First-principles data

GGA-PBEsol gives substitutional ruthenium in fcc copper (remark: this method missed its lab check) an isotropic principal value of the elastic dipole (positive if it expands the crystal) of 3.1 eV.
RPBE on rescaled r2SCAN geometries gives rhodium monosilicide in P213 (remark: not checked against measurements) a bulk ballistic conductance per area at 300 K (along [10-1]) of 0.104 ×10¹⁵ S/m².
r2SCAN molecular dynamics predicts that a recoiling Si atom in elemental silicon in Fd-3m (E_PKA = 14.3 eV, one run, T = 0 K, 144 atoms, CN = 4 (Si), initial velocity along [0.77 -1 0.16], 43° off the PKA→bonded neighbor vector, impact parameter b = 0.7 Å to Si 3.8 Å ahead) has a distance of the struck atom from its site (at 3.42 fs) of 0.34 Å, a distance of the struck atom from its site (at 5.77 fs) of 0.56 Å, a distance of the struck atom from its site (at 8.25 fs) of 0.78 Å, a distance of the struck atom from its site (at 10.9 fs) of 1.00 Å, a distance of the struck atom from its site (at 16.7 fs) of 1.43 Å and a distance of the struck atom from its site (at 24.54 fs) of 1.96 Å.
r2SCAN+rVV10 gives one NH3 molecule in phosphosilicate glass (PSG) with P:Si = 1:8 (Si32P4O74 model) (at rest in the lowest-energy site of one cell, centered 2.41 Å from the nearest atom of the pristine glass, shortest contact H–O 1.80 Å) (remark: the glass is a bond-switching model) a harmonic wavenumber of the guest with the glass held still (highest mode) of 3540 cm-1, a harmonic wavenumber of the guest with the glass held still (2nd highest mode) of 3480 cm-1, a harmonic wavenumber of the guest with the glass held still (3rd highest mode) of 3280 cm-1, a harmonic wavenumber of the guest with the glass held still (4th highest mode) of 1660 cm-1, a harmonic wavenumber of the guest with the glass held still (5th highest mode) of 1620 cm-1 and a harmonic wavenumber of the guest with the glass held still (6th highest mode) of 1370 cm-1.
r2SCAN + T-matrix gives substitutional tellurium in diamond (carbon) (net charge +2 e) (remark: not checked against measurements) a resonant phonon-scattering frequency of 6.6 THz.
ωB97M-V//ωB97X-D3(BJ) predicts that gaseous PN (name: phosphorus mononitride) has a N 2p share of the orbital emptied by vertical ionization of 65 %, a N 2s share of the orbital emptied by vertical ionization of 13 %, a P 3p share of the orbital emptied by vertical ionization of 12 %, a P 3s share of the orbital emptied by vertical ionization of 5 %, a share of the orbital emptied by vertical ionization that lies outside the free atoms' occupied shells of 4 % and a root-mean-square radius of the orbital emptied by vertical ionization of 1.3 Å.
HSE gives C_i migration in bixbyite diindium trioxide (path: the lowest for long-range travel, charge +4) (remark: a rival form or path lies close; not checked against measurements) a lowest principal value of the saddle's elastic dipole less the ground state's orientation average (positive if it expands the crystal) of -9.1 eV, a middle principal value of the saddle's elastic dipole less the ground state's orientation average (positive if it expands the crystal) of 2.1 eV and a highest principal value of the saddle's elastic dipole less the ground state's orientation average (positive if it expands the crystal) of 4.8 eV.
r²SCAN predicts that ZnO in P63mc (wurtzite structure, in shear on (10-10) along [-12-10], other stresses relaxed) has a strain energy (at 1.4% shear strain) of 0.3 meV/atom, a strain energy (at 3.5% shear strain) of 1.8 meV/atom, a strain energy (at 7% shear strain) of 7.3 meV/atom, a strain energy (at 10.5% shear strain) of 16.2 meV/atom, a strain energy (at 14% shear strain) of 28.3 meV/atom and a strain energy (at 17.5% shear strain) of 43.0 meV/atom.
LAK on r2SCAN geometries gives an O atom (bonded to 4 In; 3.71 Å from the defect) at an O vacancy holding one H (charge -1; as H on metal; the missing O was bonded to 1 In, 1 Ga and 1 Zn; nearest metals In at 1.7 Å, In at 2.0 Å, In at 2.3 Å, Zn at 2.3 Å and Zn at 3.7 Å) in amorphous phase of In-Ga-Zn-O with 5:1:6 cation stoichiometry (remark: such values missed their lab check; a learned potential made the glass; the structure isn't a minimum in HSE06; metals trap two of the electrons, and in HSE06 such forms are almost never as stable as charge +1) a quadrupole coupling C_Q of ¹⁷O of -2.38 MHz.
r2SCAN+rVV10//rev-vdW-DF2 predicts that the elementary step SiCl3F* → SiCl2F* + Cl* on the Ni-terminated (100) surface of δ-Ni2Si (axes b < a < c) (remark: the same calculation in rev-vdW-DF2 missed its lab check) has an activation barrier from the adsorbed reactant of 0.38 eV and an energy of the transition state relative to the gas-phase reactant of -0.70 eV.
PBEsol + non-self-consistent spin-orbit coupling on rescaled r2SCAN geometries gives a free-standing 0.67 nm thick (111) film of Ir in Fm-3m (3 atomic layers, 300 K, current along [10-1]) (remark: not checked against measurements) a ballistic conductance per width (Fermi level shifted by -0.2 eV) of 17.3 G₀/nm, a ballistic conductance per width (Fermi level shifted by -0.1 eV) of 17.5 G₀/nm, a ballistic conductance per width (Fermi level shifted by +0.1 eV) of 16.2 G₀/nm and a ballistic conductance per width (Fermi level shifted by +0.2 eV) of 14.3 G₀/nm.
r2SCAN + T-matrix and Boltzmann transport predicts that an interstitial iron atom in zinc-blende GeSi in F-43m (ordered structure, neutral charge state, 2 unpaired electrons, defect concentration 1×10²⁰ cm⁻³) (remark: this method missed its lab check; leaves out scattering by the defect's spin or reorientation; the real, disordered material conducts heat much less well) has a mean phonon-defect scattering rate (0.5 THz) of 0.0070 ns⁻¹, a mean phonon-defect scattering rate (1 THz) of 0.13 ns⁻¹, a mean phonon-defect scattering rate (1.5 THz) of 0.86 ns⁻¹, a mean phonon-defect scattering rate (2 THz) of 4.1 ns⁻¹, a mean phonon-defect scattering rate (3 THz) of 33 ns⁻¹ and a mean phonon-defect scattering rate (4 THz) of 31 ns⁻¹.